[r2SCAN meta-GGA] AsGa (space group F-43m, #216), Sb_As substitutional defect at a 30° Shockley partial with As core, Burgers vector 1/6⟨112⟩, line along ⟨110⟩, glide plane (111), core structure: glide set, with its core atoms paired along the line, one defect per 16.0 Å of line (remark: this method missed its lab check in Si): binding energy to the dislocation (positive if they attract, charge 0) = 0.24 eV
[HSE06 on r2SCAN geometries] CSi (space group F-43m, #216), O_C at the Si core of the 90° Shockley partial dislocation, Burgers vector 1/6⟨112⟩, line along ⟨110⟩, glide plane (111), core structure: glide set, with the double-period reconstruction, one defect per 12.3 Å of line (remark: the same calculation in r2SCAN missed its lab check in Si): binding energy to the dislocation (positive if they attract, charge +2) = 0.76 eV, binding energy to the dislocation (positive if they attract, charge +1) = 1.07 eV, binding energy to the dislocation (positive if they attract, charge 0) = 1.66 eV